DFT results

crystal; space group; case; observed; method; remark; result
AlGa3P3As; Cm; -; -; HSE06+D4; -; calculated minimum direct band gap 2.378 eV
4H-SiC; -; +1% uniaxial strain along [0001]; -; PBE; -; mean lateral strain ε_lat -0.083 %
ZnSiPAs; R3m, rhombohedral; -; -; PBEsol; -; calculated energy band gap 0.00 eV
rock-salt SnSb; Fm-3m; +2% uniaxial strain along [111]; -; MACE-MPA-0 (machine-learned potential); -; "E(ε) − E(0) 1.216 meV atom⁻¹; uniaxial stress (tension positive) 0.681 GPa"
WNiO₄; P2/c, monoclinic; no spin; -; r2SCAN; -; ΔE relative to the ferromagnetic (FM) start 1342 meV per Ni atom
TiMnTlO₄; Pnma, orthorhombic; -; -; PBE+U; -; ΔEf -2.39 eV per atom
red lead (Pb₃O₄); -; +2% uniaxial strain along [100], other dimensions held; -; PBEsol; -; electron effective mass m* 0.38 mₑ
Zr6AlSiC4; P-6m2; -; -; MACE-MPA-0 (machine-learned potential); -; lowest zone-centre optic mode frequency (negative when imaginary) 62.87 cm-1
Ga4Al3N4P3; Cm; -; -; PBE+D4; -; ΔEf -0.63 eV per atom
beta-CuI; P-3m1, trigonal; -; CuI (F-43m): band gap 3.0 eV; HSE06; -; calculated energy band gap 2.94 eV
InLiOTe; Pmm2, orthorhombic; +0.8% biaxial strain in the (001) plane; -; LDA; -; "density of states N(E) averaged over approximately EF ± 0.2 eV 0.232 states/eV per atom; avg. Fermi velocity vF 4.467 10⁵ m/s"
WReTe₄; -; free-standing 2D crystal; -; WC; -; work function Φ 4.32 eV
Ni2Ge3; P-3m1; -; -; PET-OMat-S (machine-learned potential); doubtful: it relaxed to a cell whose proportions differ from the given one's by over 8%; volume per atom 15.0 Å³ per atom
WNbSe₄; Cm, monoclinic; -; -; PBE; -; density of states N(E) averaged over approximately EF ± 0.2 eV 0.500 states/eV per atom
ZnRe₂; I4/mmm, tetragonal; -; -; PBEsol; -; "density of states N(E) averaged over approximately EF ± 0.2 eV 0.377 states/eV per atom; avg. Fermi velocity vF 5.211 10⁵ m/s"
ordered Si₂.₅Ge₀.₅N₄; Cc, monoclinic; +6.75% shear strain between [001] and [010]; -; r2SCAN; doubtful; direction-averaged hole mass mh (harmonic mean) 1.392 mₑ
B2 InPd; -; -; -; LAK; -; volume per atom 18.8 Å³ per atom
ordered HgS₀.₂₅Se₀.₂₅Te₀.₅; P3m1, trigonal; -; -; r2SCAN; -; volume per atom 31.7 Å³ per atom
BiAl₂LaO₆; R32, rhombohedral; -; -; PET-OMat-S (machine-learned potential); -; lowest zone-centre optic mode frequency (negative when imaginary) -95.93 cm-1
Na₂ClF; P4/mmm, tetragonal; -; -; PBE; -; volume per atom 18.7 Å³ per atom
NbTaO₅; P2/m, monoclinic; -1.2% biaxial strain in the (001) plane; -; r2SCAN; doubtful; electron effective mass m* 1.73 mₑ
SnCuAg₂; Pmm2, orthorhombic; -2% biaxial strain in the (001) plane; -; MACE-MPA-0 (machine-learned potential); -; volume per atom 17.7 Å³ per atom
PtPdSi; P-43m; -; -; RPBE; -; calculated energy band gap 0.00 eV
beta-tin Ge; -; -; -; LAK; doubtful: it includes the strain energy of another functional's geometry; E − E(diamond structure) 504.0 meV atom⁻¹